Simulation summary

* WN(0001) (P-6m2)/Al2O3(11-23) (R-3c), coincidence cell 3: r2SCAN+rVV10 (remark: this method failed a lab check: work of separation) work of separation (WoS) 2.38 J/m^2
* 1L-Mo0.5W0.5Se2/1L-HfSeS: r2SCAN+rVV10 with HSE06 band edges (remark: this method failed a lab check: barrier for holes) VBO (HfSeS relative to Mo0.5W0.5Se2) -0.671 eV
* ScAlN2(010) (Pmc21) [wurtzite (10-10)]/SeO2(100) (P42/mbc): r2SCAN+rVV10 work of separation (WoS) 1.38 J/m^2, shortest nearest-neighbor distance across the interface 1.88 angstrom, interfacial dipole shift -3.77 eV
* P63mc CdBr2(0001) [4H polytype] on P21/m In6S7(101): r2SCAN+rVV10 with HSE06 band edges VBO (CdBr2 relative to In6S7) -2.94 eV, CBO (CdBr2 relative to In6S7) 0.246 eV
* 1L-WTeSe/1L-ZrS2: r2SCAN+rVV10 with HSE06 band edges CBO (WTeSe relative to ZrS2) 1.00 eV
* PbTiO3(100) (P4mm)/WS2(0001) (P63/mmc): r2SCAN+rVV10 work of separation (WoS) 0.505 J/m^2, shortest nearest-neighbor distance across the interface 2.85 angstrom, interfacial dipole shift 0.292 eV
* Ru(10-10) (P63/mmc)/PdHg(110) (P4/mmm): r2SCAN+rVV10 work of separation (WoS) 3.00 J/m^2, shortest nearest-neighbor distance across the interface 2.50 angstrom, contact potential difference Φ(Ru) − Φ(PdHg) 0.385 eV
* LiF(100) (Fm-3m)/Bi2Al4O9(001) (Pbam): r2SCAN+rVV10 with HSE06 band edges VBO (LiF relative to Bi2Al4O9) -3.16 eV, CBO (LiF relative to Bi2Al4O9) 4.83 eV